{"compound": "CoCuIn3", "space_group": "P3m1", "system": "substitutional Sn impurity at the In site (next to 3 Co and 3 Cu), site fraction 1/18", "method": "r2SCAN+rVV10", "substitution energy [eV]": 0.07}